r2SCAN+rVV10 run on WF6 on the α-cristobalite SiO2(101) facet with 4.9 OCH3 moieties per nm², non-dissociative adsorption, θ = 0.61 nm⁻² finished: deformation energy of the surface = 0.10 eV, deformation energy of the adsorbate = 0.02 eV, interaction energy of the deformed adsorbate and surface = -0.49 eV, nonlocal dispersion term of the adsorption energy = -0.32 eV
r2SCAN+rVV10 run on SiHMe3 adsorbed on fluorinated rutile TiO2(110), with 5.2 terminal F and 5.2 bridging F per nm², non-dissociative adsorption, θ = 0.87 nm⁻² (remark: the surface is metastable, as it has a lower form; at best metastable, as a reacted form is lower in r2SCAN+rVV10) finished: deformation energy of the surface = 0.00 eV, deformation energy of the adsorbate = 0.00 eV, interaction energy of the deformed adsorbate and surface = -0.34 eV, nonlocal dispersion term of the adsorption energy = -0.26 eV